Simulation summary

Au1 Cs1 O2 in Cmcm was studied in r2SCANh, where its calculated smallest direct gap equals 3.26 eV, its ρ equals 6.13 g/cm^3 and its E_hull (compound itself excluded from the hull) equals -123 meV per atom.
Within GGA-PBE, Fe2ScS4 in C2/m is found to have a V/N of 22 Å³ per atom.
Within r2SCAN+rVV10, I1 La1 O2 Sr1 in Cmcm is found to have a ΔEf of -3.1 eV per atom.
Within r²SCAN, Ca1 Ge1 Ni3 Zn1 in P-62m is found to have a ΔEf of -0.4 eV per atom.
Mg2MnBN3 in P4/mmm was studied in r²SCAN, where its V/N equals 11 Å³ per atom.
RbAu4In6 in P-6m2 was studied in GGA-PBE, where its calculated energy gap equals 0.0 eV.
Ga1 Ir1 Li1 Ta1 in F-43m was studied in GGA-PBE, where its ΔEf equals -0.6 eV per atom.
Cs1 Mn1 O2 in Cmcm was studied in r2SCAN+rVV10, where its magnetic moment equals 0.0 μB/atom.